First-principles data

CoZnAsBr [R3m] was studied in LDA, where its average DOS within approximately ±0.2 eV of the Fermi level equals 0.354 states/eV per atom and its mean Fermi velocity ⟨vF⟩ equals 3.637 10⁵ m/s. orthorhombic cobalt ditelluride was studied in GGA-PBEsol, where its average DOS within approximately ±0.2 eV of the Fermi level equals 0.848 states/eV per atom, its DOS spin polarization near EF equals -5.02 % and its largest local magnetic moment (spin contribution) equals 0.237 μ_B.